Simulation summary

crystal & system & functional & remark & result \\
\hline
Co(CO)(NO)* → Co(CO)* + NO* on Si-terminated CoSi$_2$(111) & - & optB88-vdW//rev-vdW-DF2 & the same calculation in rev-vdW-DF2 missed its lab check; the saddle has no imaginary mode on a rigid slab & activation barrier from the adsorbed reactant 0.58 eV \\
Ni(EtCp)2 adsorbed on Al/Ni-terminated NiAl(110) precovered with 12.2 Al per nm² & 1.64 nm² cell & rev-vdW-DF2 & - & net Bader charge on the adsorbate -1.09 e; work function change on adsorption -0.31 eV; highest harmonic wavenumber of the adsorbate 3149 cm-1 \\
polar orthorhombic (Pca21) HfO2 with Mo on 6.25% of the cation sites and compensating vacancies on 3.12% of the cation sites & stress-free, one quasi-random Hf29Mo2O64 cell, uniform polarization reversal with the polar and spacer layers swapping roles & DFT (r2SCAN) & not checked against measurements; another path to the same state is lower & switching barrier 50.6 meV per formula unit \\
the gas-phase addition MoO2Cl2 + HCHO → Mo(HCOO)(OH)Cl2 & - & PBE0-D3(BJ)//ωB97X-D3(BJ) & not checked against measurements & transition-state enthalpy at 298 K (relative to the separated reactants, singlet path, step 2 of 2) 176.2 kJ/mol \\